DFT results

Randomly distributed Ru_Zr substitutional defects in zirconium nitride (ZrN) (space group #225) (12.0 per 100 lattice sites, or 24% of the Zr sites) was studied in PBEsol, where its mass density equals 7.84 g/cm³ and its volumetric strain with respect to the ideal crystal with an equal number of sites (error bar of at least 0.5 percentage points) equals -3.5 %. Within PBEsol, randomly distributed Mo_Al substitutional defects in Cu-Al compound CuAl2 (space group #140) (6.2 per 100 lattice sites, or 9% of the Al sites) is found to have a mass density of 5.05 g/cm³ and a volumetric strain with respect to the ideal crystal with an equal number of sites (error bar of at least 0.5 percentage points) of -1.3 %. Randomly distributed Ag_Rh substitutional defects in Rh (space group #225) (5.8 per 100 lattice sites) was studied in PBEsol, where its mass density equals 12.6 g/cm³ and its volumetric strain with respect to the ideal crystal with an equal number of sites (error bar of at least 0.5 percentage points) equals 1.2 %. Within rev-vdW-DF2, solid Os(C5Me5)(C6H9O) (C6H9O has SMILES C=C(C)C=C(C)[O-]) (molecular crystal, space group P212121, 4 formula units per primitive cell, hypothetical packing copied from the Ru analogue) is found to have a mass density of 1.927 g/cm³, a shortest cell axis length of 10.433 Å, a second largest of the lattice parameters a, b and c of 11.038 Å and a greatest of the three unit-cell edge lengths of 12.648 Å. Within r2SCAN+rVV10, indium- and gadolinium-codoped wurtzite AlN, with 8.33% and 8.33% of cation sites occupied, respectively (stress-free, one quasi-random Al40In4Gd4N48 cell) is found to have a ρ of 4.342 g/cm³, an effective polar phonon frequency normal to the c axis of 610 cm^-1 and an effective polar phonon frequency along c of 553 cm^-1. Within rev-vdW-DF2, solid Ti2(C5Me5)2F6 (molecular crystal, space group P21/c, 6 formula units per primitive cell) is found to have a mass density of 1.490 g/cm³ and a unique-axis cell parameter of 25.963 Å. Within PBEsol, randomly placed Re atoms on Mo sites in Mo (space group Im-3m) (6.0 per 100 lattice sites) is found to have a mass density of 11.1 g/cm³ and a volumetric strain with respect to the ideal crystal with an equal number of sites (error bar of at least 0.5 percentage points) of -0.3 %. solid Re(C9H18N)O3 (C9H18N has SMILES CC1(C)CCCC(C)(C)[N-]1) (molecular crystal, space group Pnma, 4 formula units per primitive cell) was studied in rev-vdW-DF2, where its mass density equals 2.264 g/cm³, its shortest cell axis length equals 8.230 Å, its second largest of the lattice parameters a, b and c equals 10.218 Å, its greatest of the three unit-cell edge lengths equals 13.066 Å and its lowest optical phonon frequency at Γ equals 14 cm^-1. Within r2SCAN+rVV10, t-Hf0.5Zr0.5O2 (space group P42/nmc) co-doped with 6.25% Al and 3.12% Ti on cation sites plus 1.56% compensating V_O per O site (stress-free, one quasi-random Zr15Hf14Al2TiO63 cell) (remark: the tetragonal cell is distorted, and is tetragonal only on average) is found to have a ρ of 7.783 g/cm³ and an effective frequency of the polar lattice vibrations of 260 cm^-1. tetragonal P42/nmc HfO2 with Pr substituting 18.8% of the cation sites and charge-compensating vacancies on 4.69% of the O sites (stress-free, one quasi-random Hf26Pr6O61 cell) was studied in r2SCAN+rVV10 (remark: the tetragonal cell is distorted, and is tetragonal only on average; nearer to cubic than to tetragonal), where its ρ equals 9.715 g/cm³ and its effective frequency of the polar lattice vibrations equals 247 cm^-1. Within PBEsol, randomly distributed F_Si substitutional defects in titanium silicide (TiSi) (space group #62) (6.2 per 100 lattice sites, or 12% of the Si sites) (remark: many defects may have changed form on relaxing) is found to have a mass density of 4.29 g/cm³ and a volumetric strain with respect to the ideal crystal with an equal number of sites (error bar of at least 0.5 percentage points) of -0.3 %. Randomly distributed Co_Ru substitutional defects in Ru (space group #194) (12.0 per 100 lattice sites, begun with parallel moments) was studied in PBEsol, where its mass density equals 12.4 g/cm³ and its volumetric strain with respect to the ideal crystal with an equal number of sites (error bar of at least 0.5 percentage points) equals -2.7 %. polar orthorhombic (Pca21) ZrO2 with Sr on 3.12% of the cation sites and Nb on 6.25% of the cation sites (stress-free, one quasi-random Zr29Nb2SrO64 cell) was studied in r2SCAN+rVV10, where its ρ equals 6.010 g/cm³ and its effective frequency of the polar lattice vibrations equals 298 cm^-1. polar orthorhombic (Pca21) ZrO2 with Al on 3.12% of the cation sites and V on 3.12% of the cation sites (stress-free, one quasi-random Zr30AlVO64 cell) was studied in r2SCAN+rVV10, where its ρ equals 5.895 g/cm³ and its effective frequency of the polar lattice vibrations equals 284 cm^-1. Randomly distributed Ni_Al substitutional defects in Ni-Al compound Ni5Al3 (space group #65) (6.2 per 100 lattice sites, or 17% of the Al sites, begun with parallel moments) was studied in PBEsol, where its mass density equals 7.29 g/cm³ and its volumetric strain with respect to the ideal crystal with an equal number of sites (error bar of at least 0.5 percentage points) equals -1.4 %. Randomly distributed Zn_Cu substitutional defects in Cu (space group #225) (12.0 per 100 lattice sites) was studied in PBEsol, where its mass density equals 9.17 g/cm³ and its volumetric strain with respect to the ideal crystal with an equal number of sites (error bar of at least 0.5 percentage points) equals 2.5 %.